Calculated properties

Ru in P63/mmc, Cu-H pair (Cu on Ru's site and interstitial H), 96-site supercell, 3.28 Å apart, sharing 3 host neighbours, H beside 6 Ru by PBEsol on rescaled r²SCAN geometries (remark: not checked against measurements) → binding energy (positive if they attract) 0.041 eV
Mo in Im-3m, Ti-F complex (substitutional Ti and off-center substitutional F on two Mo sites), 108-site supercell, pair separation 3.79 Å, lattice-site separation 4.46 Å, 2 common host neighbors, F coordinated by 5 Mo by r²SCAN (remark: this method missed its lab check on indium's pairs in Cu and Ag; may include binding to the vacancy beside F) → binding energy (positive if they attract) -0.010 eV
Cu in Fm-3m, Ir_Cu-H_i pair, 108-site supercell, pair separation 1.69 Å, 3 common host neighbors, H coordinated by 3 Cu by RPBE on rescaled r²SCAN geometries (remark: not checked against measurements) → binding energy (positive if they attract) 0.005 eV
NiSi in Pnma, As-N pair (As on Si's site and N off-centre on a vacant Ni site), MnP type structure, 96-site supercell by PBEsol on rescaled r²SCAN geometries (remark: not checked against measurements; may include binding to the vacancy beside N; the interaction reaches far, so further shells and periodic images may matter) → binding energy (of the most stable configuration found, positive if they attract) 0.255 eV